Computed values

Task: estimate the r²SCAN result for KCuFCl2 in I4/mcm.
Answer: formation energy -1.65 eV per atom

Task: estimate the LDA result for the Mn-Co-Zn-In compound Mn4Co8ZnIn3 in Pm-3m.
Answer: formation energy 0.09 eV per atom

Q: What does MACE-MPA-0 (machine-learned potential) give for Hf4Ni2PdPtSi4 in Pm?
A: The formation energy is -0.80 eV per atom.

Q: What does BLYP give for WCrB (tungsten chromium boride) in Immm (remark: doubtful: it includes the strain energy of another functional's geometry)?
A: The formation energy is -0.20 eV per atom.

Task: estimate the PET-MAD-S 1.6 (machine-learned potential) result for Ta2Nb2CN in P3m1.
Answer: formation energy -0.81 eV per atom

Q: What does MS-PBEl give for the Ta-Ir-Cu-Ni compound TaIrCu2Ni2 in Imm2?
A: The formation energy is -0.20 eV per atom.

Task: estimate the GGA-PBEsol result for AsCs2Ga2OP in Cm.
Answer: formation energy -0.86 eV per atom

Q: What does vdW-DF-C09 give for Ir2ZnGa in P4/mmm (remark: doubtful: it includes the strain energy of another functional's geometry)?
A: The formation energy is -0.32 eV per atom.